Formula & System & Method & Remark & Impurity segregation energy at the most favourable site with respect to a substitutional lattice site in bulk NiAl (negative = exothermic) [eV] \\
\hline
S substituting for Ni at the Σ9 (221)[1-10] symmetric tilt grain boundary in CsCl-type NiAl & one solute atom per 0.74 nm² & DFT-r2SCAN & not checked against measurements & -1.28 \\